PtSi3Y2 (No. 191), Ni_{Pt} center, substituted fraction x = 1/4 by DFT (r2SCAN) → DOS within ~0.4 eV of EF 0.325 states/eV per atom
AgCu8 (I4/mmm), Mg substituting for Ag, 1 in 5 by r²SCAN+SOC → DOS within ~0.4 eV of EF 0.281 states/eV per atom
Hf2Ir3Sc2 (No. 166) by DFT (r2SCAN) → a-axis lattice constant 4.542 angstrom, c lattice constant 22.33 angstrom
Al4N3P (No. 221) by DFT-PBEsol → formation energy -0.60 eV atom⁻¹
AgBiCl6Li2 (No. 146), Si_{Bi} center, substituted fraction x = 1/4 by PBEsol+SOC → total magnetic moment per cell 0.997 μB, largest local spin magnetic moment μ_spin 0.286 μB, largest magnitude of the atomic orbital moment μL 0.001 μB
CoPtNi3 (R3m), (11-20) surface, 6.4 Å film by DFT-PBEsol → specific surface energy 2.39 J/m²
In2SSc2(11-20) surface (No. 166), film 8.7 angstroms in thickness by DFT (r2SCAN) → DOS within ~0.2 eV of EF 0.674 states/eV per atom
LaLu3O6 (Cm) by DFT-PBEsol → formation energy -3.50 eV atom⁻¹
InTi (No. 51) by DFT (LDA) (remark: doubtful: it includes the strain energy of another functional's geometry) → formation energy -0.16 eV atom⁻¹
BaLaSi2 (No. 63) by DFT (r2SCAN) → mean atomic volume 29.2 Å³/atom
LiScI4 (C2/m), sheet, 1 layer by sX-LDA → E_vac − E_VBM 6.80 eV
antipolar orthorhombic zirconium oxide(010) surface, film 5.0 angstroms in thickness by DFT-PBEsol → E_vac − E_VBM 7.21 eV